{"formula": "trigonal In₂PSb", "sg": "No. 156", "case": "(112̄0) slab, 4.4 Å thick", "xc": "r²SCAN", "valence band maximum below the vacuum level [eV]": 5.4}
{"formula": "MoS₂", "case": "neutral Mo vacancy defect (Vac_Mo) in a sheet, 36 atoms per supercell", "xc": "HSE06", "valence band maximum below the vacuum level [eV]": 6.2}